* SrPt<sub>4</sub>Ge<sub>2</sub> (strontium platinum germanide) in P4<sub>2</sub>/mnm, #136: r²SCAN volume 17.8 Å³ per atom
* AgCoF6 in P-1: r2SCAN+U+rVV10 shear modulus 21 GPa, Young's modulus 53 GPa
* Ni3Cu13 in Amm2: r²SCAN energy of formation 0.03 eV per atom
* Nd<sub>2</sub>(CN<sub>2</sub>)<sub>3</sub> in C2/m, #12: HSE06 (remark: 4f levels left out) theoretical least direct gap 3.69 eV